* 4H-silicon carbide, interstitial O atom, 4H polytype, charge -2, no free-carrier scattering, averaged over directions: PBEsol (partly with r2SCAN force constants) + T-matrix and Boltzmann transport (remark: the same calculation in r2SCAN missed its lab check on dopants that give free carriers; the defect's scattering is probably a little low) concentration of defects at which the phonon thermal conductivity at 300 K falls by 10% 1.2e+19 cm^-3, concentration of defects at which the phonon thermal conductivity at 300 K falls by 50% 1.8e+20 cm^-3